DFT results

Within r2SCAN, a substitutional rhenium impurity at the silicon site (Re_Si) in 4H-carborundum in P6₃mc (on the quasi-cubic site of Si, net spin 1 μB at charge +2 and 2 μB at charge +1) (remark: one charge would lose its carrier to a band) is found to have a ΔQ (+2/+1) of 0.54 amu^½ Å and a maximum displacement of any atom between the q = +2 and q = +1 geometries of 0.05 Å.

Within r2SCAN, interstitial Hf in monoclinic HfO2 in P21/c (net spin 1 μB at charge +1 and 0 μB at charge 0, in a metastable form at charge +1) is found to have a ΔQ (+1/0) of 2.88 amu^½ Å and a maximum displacement of any atom between the q = +1 and q = 0 geometries of 0.17 Å.

A substitutional vanadium impurity at the gallium site in indium gallium zinc oxide in P2/m (with its cations ordered, net spin 1 μB at charge +1 and 2 μB at charge 0) was studied in HSE06, where its ΔQ (+1/0) equals 3.06 amu^½ Å and its maximum displacement of any atom between the q = +1 and q = 0 geometries equals 0.30 Å.

A defect pair of a silicon vacancy and a substitutional gallium impurity at the silicon site (V_Si–Ga_Si) in zinc-blende Si₀.₅Ge₀.₅ in F4̄3m (an ordered alloy, net spin 1 μB at charge 0 and 0 μB at charge -1) was studied in HISS (remark: the same atoms are lower as another defect; the spin is unsure; may be a broken-symmetry spin state), where its ΔQ (0/-1) equals 7.24 amu^½ Å and its maximum displacement of any atom between the q = 0 and q = -1 geometries equals 0.64 Å.

A substitutional sodium impurity at the gallium site (Na_Ga) in wurtzite gallium mononitride in P6₃mc (net spin 3 μB at charge +1 and 2 μB at charge 0) was studied in HSE06 (remark: the spin is unsure), where its ΔQ (+1/0) equals 1.65 amu^½ Å and its maximum displacement of any atom between the q = +1 and q = 0 geometries equals 0.12 Å.

Within DD-r²SCAN, a vacancy of Si next to interstitial Li in diamond cubic Si in Fd-3m (net spin 3 μB at charge 0 and 2 μB at charge -1) (remark: the spin is unsure) is found to have a ΔQ (0/-1) of 2.53 amu^½ Å and a maximum displacement of any atom between the q = 0 and q = -1 geometries of 0.24 Å.

A substitutional niobium impurity at the silicon site (Nb_Si) in beta-trisilicon tetranitride (net spin 1 μB at charge -2 and 0 μB at charge -3) was studied in HSE06 (remark: one charge is never the lowest (negative U)), where its ΔQ (-2/-3) equals 5.72 amu^½ Å and its maximum displacement of any atom between the q = -2 and q = -3 geometries equals 0.76 Å.

A zirconium vacancy (V_Zr) in ordered Hf₀.₅Zr₀.₅O₂ in Pc (net spin 1 μB at charge -3 and 0 μB at charge -4, in a metastable form at charge -4) was studied in r2SCAN (remark: one charge is never the lowest (negative U)), where its ΔQ (-3/-4) equals 3.16 amu^½ Å and its maximum displacement of any atom between the q = -3 and q = -4 geometries equals 0.25 Å.

an O dangling bond (backed by one Si) near the interface of SiO2 on Si(001) under 1.5% biaxial tension (5.4 Å into the amorphous SiO2 from interface 1) was studied in HSE06 (remark: one site in one model; one charge is only metastable; this method missed its lab check), where its ΔQ (0/-1) equals 2.6 amu^½ Å.

A substitutional lithium impurity at the zinc site (Li_Zn) in wurtzite zinc monoxide in P6₃mc (net spin 1 μB at charge 0 and 0 μB at charge -1) was studied in HSE06 (remark: this level is far from its measurements), where its ΔQ (0/-1) equals 2.57 amu^½ Å and its maximum displacement of any atom between the q = 0 and q = -1 geometries equals 0.31 Å.

A substitutional carbon impurity at the oxygen site (C_O) in monoclinic gallium sesquioxide (on the O site with 3 Ga neighbours at a mean 1.91 Å, net spin 1 μB at charge +3 and 0 μB at charge +2, in a metastable form at charge +2) was studied in r2SCAN (remark: it has rearranged away from the named sites; one charge is never the lowest (negative U)), where its ΔQ (+3/+2) equals 4.17 amu^½ Å and its maximum displacement of any atom between the q = +3 and q = +2 geometries equals 0.32 Å.

A substitutional aluminum impurity at the silicon site (Al_Si) in sinoite (disilicon dinitride oxide) (net spin 2 μB at charge +1 and 1 μB at charge 0) was studied in HSE06, where its ΔQ (+1/0) equals 1.26 amu^½ Å and its maximum displacement of any atom between the q = +1 and q = 0 geometries equals 0.12 Å.

A substitutional germanium impurity at the nitrogen site (Ge_N) in wurtzite aluminium nitride in P6₃mc (net spin 2 μB at charge +3 and 3 μB at charge +2) was studied in r2SCAN (remark: one charge is never the lowest (negative U)), where its ΔQ (+3/+2) equals 5.58 amu^½ Å and its maximum displacement of any atom between the q = +3 and q = +2 geometries equals 0.59 Å.

Within DD-r²SCAN, Pd on Si's site in α-quartz SiO2 in P3221 (net spin 2 μB at charge 0 and 1 μB at charge -1, in a metastable form at charge 0) (remark: a lower state was found) is found to have a ΔQ (0/-1) of 3.69 amu^½ Å and a maximum displacement of any atom between the q = 0 and q = -1 geometries of 0.30 Å.

Within HSE06, a substitutional phosphorus impurity at the aluminum site (P_Al) in α-aluminum(III) oxide in R3̄c (net spin 1 μB at charge -1 and 0 μB at charge -2) is found to have a ΔQ (-1/-2) of 3.11 amu^½ Å and a maximum displacement of any atom between the q = -1 and q = -2 geometries of 0.47 Å.

An oxygen vacancy (V_O) in hafnium(IV) silicate in I4₁/amd (net spin 0 μB at charge +2 and 1 μB at charge +1) was studied in HSE06 (remark: one charge is never the lowest (negative U)), where its ΔQ (+2/+1) equals 6.95 amu^½ Å and its maximum displacement of any atom between the q = +2 and q = +1 geometries equals 0.85 Å.

a Ga dangling bond (backed by two As and one O) near the interface of Al2O3 on cation-terminated In0.5Ga0.5As(001) (0.3 Å into the In0.5Ga0.5As from interface 2, the lower cation-terminated (001) face of In0.5Ga0.5As against Al2O3) was studied in HSE06 (remark: one site in one model; one charge is only metastable; its depth differs with its charge; this method failed its lab check on Si and SiC; includes rebonding), where its ΔQ (+1/-1) equals 19.8 amu^½ Å.